Simulation summary

| Crystal | Case | Theory | Remark | Passivation reaction energy (negative if exothermic) exchanging atoms with Si and tetragonal In (Fermi level at mid-gap of InP) [eV] |
|---|---|---|---|---|
| In dangling bond (backed by two P and one O) with Si in place of the In near the interface of Al2O3 on In-terminated InP(001) | in InP, 0.3 Å from the lower cation-terminated InP(001)/Al2O3 interface (no. 2) | HSE06 | one site in one model; the defect moves or rebonds away from this site; a hybrid's energy for a metal is a doubtful reference; not checked against measurements | -0.24 |